According to DFT (r2SCAN), Th3NbN6 (space group Cmc21, no. 36) has a distance between the nearest niobium and nitrogen atoms of 1.92 Å and a distance between the nearest thorium and nitrogen atoms of 2.34 Å. At the DFT (r2SCAN) level, MnFe2PtN (space group P4/mmm, no. 123) shows a distance between the nearest iron and nitrogen atoms of 1.92 Å, a distance between the nearest manganese and nitrogen atoms of 2.00 Å and a distance between the nearest manganese and platinum atoms of 2.72 Å. According to DFT (r2SCAN), Ir2ZrAl (space group P4/mmm) has a distance between the nearest iridium and aluminum atoms of 2.61 Å and a distance between the nearest iridium and zirconium atoms of 2.86 Å. At the DFT (r2SCAN) level, Ba2Au3Zn5 (space group Ibam, no. 72) shows a distance between the nearest gold and zinc atoms of 2.63 Å, a Zn–Zn nearest-neighbor distance of 2.65 Å and a distance between the nearest barium and gold atoms of 3.38 Å. According to r2SCAN+U, AcCo2PaO6 (space group R-3, no. 148) has a distance between the nearest cobalt and oxygen atoms of 2.05 Å, a distance between the nearest protactinium and oxygen atoms of 2.19 Å and a distance between the nearest actinium and oxygen atoms of 2.53 Å. At the DFT (r2SCAN) level, Sr7ZrSi6O21 (space group R-3, no. 148) shows a distance between the nearest silicon and oxygen atoms of 1.60 Å, a distance between the nearest zirconium and oxygen atoms of 2.08 Å and a distance between the nearest strontium and oxygen atoms of 2.43 Å. At the DFT (r2SCAN) level, Ca2PdGe3 (space group P6/mmm, no. 191) shows a Ge–Ge nearest-neighbor distance of 2.45 Å, a distance between the nearest palladium and germanium atoms of 2.45 Å, a distance between the nearest calcium and germanium atoms of 3.23 Å and a distance between the nearest calcium and palladium atoms of 3.23 Å. At the DFT (r2SCAN) level, MgIrSn4 (space group I4/mcm, no. 140) shows a distance between the nearest iridium and tin atoms of 2.87 Å and a distance between the nearest magnesium and iridium atoms of 2.93 Å. At the DFT (r2SCAN) level, Y5Pd2In4 (space group Pbam, no. 55) shows a distance between the nearest yttrium and palladium atoms of 2.85 Å, a distance between the nearest palladium and indium atoms of 2.93 Å and a distance between the nearest yttrium and indium atoms of 3.22 Å. At the DFT (r2SCAN) level, CoGaGe2 (space group Cmcm, no. 63) shows a distance between the nearest cobalt and gallium atoms of 2.43 Å and a distance between the nearest cobalt and germanium atoms of 2.48 Å. At the DFT (r2SCAN) level, ZnInF3 (space group Pm-3m, no. 221) shows a distance between the nearest zinc and fluorine atoms of 2.06 Å and a distance between the nearest indium and fluorine atoms of 2.91 Å. According to DFT (r2SCAN), CaB5O7F3 (space group Cmc21, no. 36) has a distance between the nearest boron and oxygen atoms of 1.36 Å, a distance between the nearest boron and fluorine atoms of 1.43 Å and a distance between the nearest calcium and fluorine atoms of 2.28 Å. According to r2SCAN+U, Sr2CoSbO6 (space group I4/mmm) has a distance between the nearest cobalt and oxygen atoms of 1.89 Å, a distance between the nearest antimony and oxygen atoms of 1.96 Å and a distance between the nearest strontium and oxygen atoms of 2.78 Å. At the DFT (r2SCAN) level, CrMn2Pt9 (space group P4/mmm, no. 123) shows a distance between the nearest chromium and platinum atoms of 2.74 Å, a Pt–Pt nearest-neighbor distance of 2.74 Å and a distance between the nearest manganese and platinum atoms of 2.76 Å. According to DFT (r2SCAN), Sr2Ir2Zn3 (space group C2/m, no. 12) has a distance between the nearest iridium and zinc atoms of 2.54 Å and a distance between the nearest strontium and iridium atoms of 3.05 Å. At the DFT (r2SCAN) level, Ag7Ga2Al2 (space group Imm2, no. 44) shows a distance between the nearest silver and aluminum atoms of 2.65 Å and a distance between the nearest silver and gallium atoms of 2.68 Å. At the r2SCAN+rVV10 level, Cr2PaSe6 (space group C2/m, no. 12) shows a distance between the nearest chromium and selenium atoms of 2.45 Å and a distance between the nearest protactinium and selenium atoms of 2.75 Å. According to DFT (r2SCAN), CaBi2Ta2O9 (space group C2/m) has a distance between the nearest tantalum and oxygen atoms of 1.89 Å, a distance between the nearest bismuth and oxygen atoms of 2.20 Å and a distance between the nearest calcium and oxygen atoms of 2.66 Å. At the r2SCAN+rVV10 level, Sr2PaScBi4 (space group P2/m, no. 10) shows a distance between the nearest scandium and bismuth atoms of 3.06 Å, a distance between the nearest protactinium and bismuth atoms of 3.09 Å and a distance between the nearest strontium and bismuth atoms of 3.36 Å. At the DFT (r2SCAN) level, Ba2PdCuZn6 (space group Fm-3m, no. 225) shows a distance between the nearest copper and zinc atoms of 2.37 Å, a distance between the nearest palladium and zinc atoms of 2.46 Å and a distance between the nearest barium and zinc atoms of 3.42 Å. At the DFT (r2SCAN) level, ScCuGa (space group P63/mmc, no. 194) shows a distance between the nearest copper and gallium atoms of 2.44 Å and a distance between the nearest scandium and copper atoms of 2.91 Å. According to DFT (r2SCAN), ordered CaMg0.8Zn0.2 (space group P4/mmm, no. 123) has a distance between the nearest calcium and zinc atoms of 3.23 Å and a distance between the nearest calcium and magnesium atoms of 3.42 Å. According to DFT (r2SCAN), EuAuIn4 (space group Cmcm, no. 63) has a distance between the nearest gold and indium atoms of 2.77 Å, an In–In nearest-neighbor distance of 3.05 Å and a distance between the nearest europium and indium atoms of 3.21 Å. According to DFT (r2SCAN), Sc4COS2 (space group P2/m) has a distance between the nearest scandium and carbon atoms of 2.27 Å, a distance between the nearest scandium and oxygen atoms of 2.34 Å and a distance between the nearest scandium and sulfur atoms of 2.57 Å.